{"compound": "silicon-I", "system": "substitutional Be atom (BeSi), charge -1, spin 1/2, about Cs symmetry, nucleus: Si with 4 Si at 2.36 to 2.37 Å, 2.36 Å from the atom with the most spin, mean of 2 alike", "method": "r²SCAN on HSE06 geometries", "remark": "probably depends on the cell's size; the isotropic part lacks core polarization", "isotropic ²⁹Si hyperfine coupling a [MHz]": -2.45, "axial ²⁹Si hyperfine coupling b (A∥ = a + 2b) [MHz]": -2.51}
{"compound": "zinc-blende silicon carbide", "system": "W substituting for Si (WSi), 3C polytype, charge +1, spin 1/2, about D2d symmetry, nucleus: Si with 4 C at 1.88 to 1.89 Å, 4.36 Å from the atom with the most spin, mean of 4 alike", "method": "DD-PBE0 on HSE06 geometries", "remark": "the isotropic part lacks core polarization", "isotropic ²⁹Si hyperfine coupling a [MHz]": -1.50, "axial ²⁹Si hyperfine coupling b (A∥ = a + 2b) [MHz]": -0.20}